Simulation summary

## orthorhombic In2GaP3 (Pmm2), As_{P} defect (site 4 of 4), 1 in 12
DSH results
calculated max. energy gap near EF: 1.498 eV
calculated electronic gap between occupied and empty levels: 1.498 eV

## (101)-oriented tetragonal FeNi5 surface (P4/mmm), 11.9 Å film
HSEsol results
work function φ: 4.23 eV